First-principles data

NdCo2Ge2 [I4/mmm]
functional: r2SCAN meta-GGA
cell volume per atom: 17 Å³/atom